Calculated properties

Formula & Symmetry & Case & Method & Remark & Result \\
\hline
gaseous Si(SiH3)F3 & - & name: trifluoro(silyl)silane & ωB97M-V without VV10//ωB97X-D3(BJ) & - & μ_tot 2.17 D \\
zinc-blende GeSi & F-43m & N on Ge's site, ordered model, neutral, 1 unpaired electron, N relaxed off the site, 1e20 defects/cm³, 300 K, relaxation-time approximation & r²SCAN + T-matrix and Boltzmann transport & this method missed its lab check; leaves out scattering by the defect's spin or reorientation; the real, disordered material conducts heat much less well & cut-off frequency below which phonon modes account for 50% of the lattice heat conduction 1.4 THz; phonon mean free path (MFP) at which cumulative κ reaches 50% of the total 730 nm \\